Formula  Space group  System  Functional  Remark  Result
α-cristobalite SiO2(101) with 4.9 single silanols per nm²  -  gain peak (mostly the O-H stretch of hydrogen-bonded OH bonded to Si; the higher in wavenumber of 2 such) in the infrared difference spectrum (after less before, reacting groups only, field normal to the surface, 20 cm-1 line width) of the step Al-O-H* + Hf(NMe2)4 → Al-O-Hf(NMe2)3* + HNMe2 (earlier: AlMe3 monomer binds at O-H and loses Me as CH4, then H2O replaces the grafted group's Me with OH, releasing CH4 (twice)), 1.6 nm² cell  r²SCAN+rVV10  such values missed their lab check in r2SCAN+rVV10; the product may have lower forms  harmonic wavenumber 3160 cm-1
alpha-aluminum(III) oxide  No. 167  Si–C defect pair (Si_Al–C_Al), charge +1, C3 symmetry, local vibrational mode: the only one, 2-fold degenerate  PBEsol at r²SCAN's lattice  its lab check passed, but had no case like this  harmonic wavenumber 1112 cm-1
hexagonal lanthanum sesquioxide  No. 164  C-for-La substitution, charge +1, at a 4-fold site of O, 4-fold site of O and a 4-fold site of O, C1 symmetry, local vibrational mode: the highest of 6  HSE06 at r²SCAN's lattice  its lab check passed, but had no case like this; the structure may be metastable in r2SCAN  harmonic wavenumber 1407 cm-1
wurtzite GaN  P63mc  interstitial Be, charge +2, C3v symmetry, local vibrational mode: the 3rd highest of 3, 2-fold degenerate, in a phonon gap  PBEsol at r²SCAN's lattice  its lab check passed, but had no case like this  harmonic wavenumber 434 cm-1
OH-terminated monoclinic HfO2(001) (7.6 bridging OH nm⁻²)  -  band of the bend of OH bonded to two Hf (the lower in wavenumber of 2 such; 3 modes per cell) at the reacting site before the step O-H* + O-MoO2Cl* → (O)2MoO2* + HCl (earlier: MoO2Cl2 binds at O-H and loses Cl as HCl), cell covering 1.1 square nanometres  DFT-PBEsol  such values missed their lab check in r2SCAN+rVV10  harmonic wavenumber (intensity-weighted mean) 774 cm-1
clean (110) surface of molybdenum  -  band of the rock of CH3 bonded to N (the highest in wavenumber of 4 such; one mode per cell) at the reacting site before the step NMe2* → NMe* + CH3* (earlier: NMe2 is adsorbed alone), cell covering 1.1 square nanometres  DFT-PBEsol  such values missed their lab check in r2SCAN+rVV10  harmonic wavenumber 1147 cm-1
zinc-blende indium monophosphide  -  P–Mg defect pair (P_In–Mg_In), charge +1, Cs symmetry, local vibrational mode: the 3rd highest of 12 found about its light atoms  DFT-r2SCAN  further local modes may be missing  harmonic wavenumber 377 cm-1; harmonic wavenumber (64-site cell, one k-point) 377 cm-1; harmonic wavenumber (²⁶Mg in place of ²⁴Mg at the defect's Mg) 371 cm-1
H/Si(001)-(2×1)  -  band of the bend of SiH bonded to two Si and Sn (the lower in wavenumber of 2 such; one mode per cell) at the reacting site before the step H* + H* → H2(g) (at neighbouring atoms of two dimers in one row (Si-H and Sn-H)), cell covering 2.4 square nanometres  r²SCAN+rVV10  -  harmonic wavenumber 577 cm-1; harmonic wavenumber with D in place of H 428 cm-1
β-Si3N4(0001) covered with NH2 (6.0 nm⁻²) and NH (6.0 nm⁻²)  -  band of the antisymmetric Si-N stretch of N bonded to Hf and two Si (one mode per cell) at the reacting site after the step N-H* + HfBr4 → N-HfBr3* + HBr, cell covering 1.5 square nanometres  rev-vdW-DF2  such values missed their lab check in r2SCAN+rVV10; the product may have lower forms  harmonic wavenumber 1020 cm-1
m-zirconium(IV) oxide  -  O–Cl defect pair (O_i–Cl_O), charge +1, at a 3-fold site of O, C1 symmetry, local vibrational mode: the only one, mainly a stretch of O-O  HSE06 at r²SCAN's lattice  its lab check passed, but had no case like this  harmonic wavenumber 981 cm-1
Ir(111), with a quarter layer of O in fcc hollows (2×2)  -  band of the bend of CH bonded to two C, Ir and Pt (mixed with the C-C stretch of CH bonded to two C and Pt; C-C stretch of CH2 bonded to C and Ir; the highest in wavenumber of 4 such; one mode per cell) at the reacting site after the step Pt(MeCp)Me3 → C9H15Pt* + H* (Pt(MeCp)Me3 dissociates at a C-H bond of the ring's methyl), 1.0 nm² cell  DFT-PBEsol  such values missed their lab check in r2SCAN+rVV10; the product may have lower forms  harmonic wavenumber 1163 cm-1
3C-carborundum  No. 216  P–C defect pair (P_Si–C_Si), 3C polytype, charge +1, Cs symmetry, local vibrational mode: the 2nd highest of 6, mostly of atoms other than the defect's C and P, in a phonon gap  RPBE at r²SCAN's lattice  its lab check passed, but had no case like this  harmonic wavenumber 719 cm-1